## SiO2 (P3121)
diffusion Monte Carlo on cohesion (with LDA's fixed nodes, against r²SCAN+rVV10) results
change in cohesive energy on going from DFT to diffusion QMC: -0.01 eV/atom